NaInS2 [R-3m], (01-12) surface, S termination above NaIn
functional: r2SCAN
specific surface energy: 0.67 J/m²

AgNO3 [R3c], neutral missing nitrogen atom, N-rich growth conditions
functional: r2SCAN
defect formation energy without geometry optimisation: 6.49 eV
net magnetic moment change Δμ: 1 Bohr magnetons

Ni2W(CN)8 [I4/mcm], (1 1 2) surface, 2 C termination above 2 N, from the bulk band edges
functional: r2SCAN
ionization potential (IP): 5.63 eV

MnC2O4·2H2O [C2/c], (1 0 0) surface, H termination above O, from the bulk band edges
functional: HSE06
CBM depth below vacuum: 2.03 eV

cubic In2O3, defect pair of a carbon atom occupying an oxygen lattice site and a fluorine atom occupying an oxygen lattice site
functional: HSE06
remark: the host may rearrange around C_O–F_O(+5); C_O–F_O(+5) may not be converged
net spin moment at charge +5: 0 Bohr magnetons

inverse spinel Zn2SnO4 [P4_122], hydrogen interstitial defect, in the growth limit that most favours this defect
functional: r²SCAN with HSE06 band edges
formation energy at the VBM for charge state +1: -1.67 eV
formation energy at the VBM for charge state 0: 1.56 eV

Ag2HgSiS4 [Pmn21], self-trapped electron
functional: r2SCAN
remark: no self-trapped carrier was found
polaron self-trapping energy: 0.00 eV

YbOCl [R-3m]
functional: r²SCAN+rVV10
electron affinity of an isolated layer: 6.97 eV
net magnetic moment of the monolayer: 1 μB per formula unit
geometric thickness of one layer (without vdW radii): 6.22 Å
strain ε of the layer when freed from the bulk: 0.0 %
layer-to-layer distance in the crystal: 9.18 Å
closest interlayer contact distance: 3.66 Å

MgB2C2 [Pnnm], (1 1 0) surface, B termination above C and B, from the bulk band edges
functional: r2SCAN
ionization potential (IP): 3.77 eV

HfAs2 [Pnma], (2 1 0) surface, Hf termination above As
functional: r2SCAN
Δz of surface Hf (positive away from the slab center): -0.36 Å

Sr3In5 [Cmcm], (010) surface, ending in 2 Sr over 2 In
functional: r2SCAN
workfunction: 2.83 eV

Zn4Se3S [P-43m], (100) surface, ending in half a plane of Zn over 2 Se, from the bulk band edges
functional: r2SCAN
CBM depth below vacuum: 3.62 eV